[DFT-r2SCAN] V2SnO6 (11-20) surface (P-31m, No. 162), 9.7 Å thick film (remark: doubtful: the run may have ended in a false, metastable or unconverged electronic or spin state): ionization potential = 5.90 eV
[DFT-PBEsol] CdHgSSe (P3m1), (11-20) surface, 8.5 Å film: ionization potential = 5.74 eV
[PBEsol+U] Sc2MnNiO6 (010) surface (P2_1/c, No. 14), 10.7 Å thick film (remark: not the ground state): ionization potential = 5.96 eV
[DFT-PBEsol] NaAgN2O4 (Fdd2), (100) surface, 9.6 Å film: ionization potential = 5.65 eV
[DFT-PBEsol] Cd2OTe (110) surface (I-42d, No. 122), 8.2 Å thick film: ionization potential = 5.25 eV
[HISS] ScVO3 (11-20) surface (R-3, No. 148), 10.3 Å thick film (remark: doubtful: this k-mesh is coarse for a metal): ionization potential = 4.61 eV
[DFT-r2SCAN] CdHfF6 (001) surface (Fm-3m, No. 225), 12.6 Å thick film: ionization potential = 9.99 eV
[DFT-PBEsol] Ag2PbBr4 (C2/m), (110) surface, 12.7 Å film: ionization potential = 6.13 eV
[DFT-HSE06] Sn2Ge3Se4Te (Cm), (010) surface, 8.2 Å film: ionization potential = 4.92 eV
[DFT-HSE06] Sc2Ir3Ga (10-10) surface (P-3m1, No. 164), 3.8 Å thick film: ionization potential = 3.28 eV
[DFT-PBEsol] SrPb2F6 (001) surface (Immm, No. 71), 18.6 Å thick film: ionization potential = 6.23 eV
[TASK] ordered In0.25Ga0.75Se0.75S0.25 (Pm, No. 6), isolated sheet, 1 ML (remark: doubtful): ionization potential = 6.25 eV